Compound  Symmetry  System  Method  Remark  Result
nickel monoaluminide  Pm-3m, No. 221  Mg diffusion by exchange with a vacancy, at an Al lattice site with a paired Al vacancy, rich limits bounded by the pure elements or by spontaneously forming vacancies, no competing compounds included  optB86b-vdW on r2SCAN geometries  the same calculation in r2SCAN missed its lab check; an upper bound; diffusion in real samples may be far faster  activation energy of diffusion with equilibrium vacancies, Ni-rich 2.59 eV; activation energy of diffusion with equilibrium vacancies, Al-rich 3.65 eV
tungsten carbide  P-6m2, No. 187  Mn diffusion by exchange with a vacancy, at a W lattice site with a paired W vacancy, rich limits bounded by the pure elements or by spontaneously forming vacancies, no competing compounds included  RPBE on r2SCAN geometries  the same calculation in r2SCAN missed its lab check; diffusion in real samples may be far faster  activation energy of diffusion with equilibrium vacancies, W-rich 9.62 eV; activation energy of diffusion with equilibrium vacancies, C-rich 9.21 eV
tantalum carbide  Fm-3m, No. 225  Al diffusion by exchange with a vacancy, at a C lattice site with a paired C vacancy, rich limits bounded by the pure elements or by spontaneously forming vacancies, no competing compounds included  RPBE on r2SCAN geometries  the same calculation in r2SCAN missed its lab check; diffusion in real samples may be far faster  activation energy of diffusion with equilibrium vacancies, Ta-rich 1.98 eV; activation energy of diffusion with equilibrium vacancies, C-rich 2.39 eV
titanium carbide  Fm-3m, No. 225  Ru diffusion by exchange with a vacancy, at a Ti lattice site with a paired Ti vacancy, rich limits bounded by the pure elements or by spontaneously forming vacancies, no competing compounds included  PBEsol on r2SCAN geometries  the same calculation in r2SCAN missed its lab check; an upper bound; a lower path may be missing; diffusion in real samples may be far faster  activation energy of diffusion with equilibrium vacancies, Ti-rich 9.37 eV; activation energy of diffusion with equilibrium vacancies, C-rich 8.70 eV